DFT results

TiTaSi₂ (space group Pmm2), at a pressure of 2.5 GPa | r2SCAN meta-GGA | calculated band gap: 0.00 eV
YRu₂Si₂ (space group I4/mmm), at a pressure of 12 GPa | DFT (PBEsol) | calculated band gap: 0.00 eV
ordered Cd₀.₅Zn₀.₅SnO₃ (space group R3) | HSE06@PBE | calculated band gap: 2.94 eV
Na₆CSe (space group P6̄m2) | WC | calculated band gap: 0.00 eV
ordered Hf₀.₅Ti₀.₅Ge (space group Cmmm), ε_[010] = +3%, uniaxial | DFT (PBEsol) | calculated band gap: 0.00 eV
h-boron nitride (space group P6₃/mmc), +1.5% axial strain along [11̄00] at fixed cross-section | DFT-LDA | calculated band gap: 3.05 eV; vs measured: unstrained BN (hexagonal, P63/mmc): band gap 6.4 eV (approximate)
antifluorite Na2Se (space group Fm-3m), -2% uniaxial strain along [001] | DFT (PBE) | calculated band gap: 2.02 eV
InScSe₃ (space group P6₃/mmc) | B3LYP | calculated band gap: 1.35 eV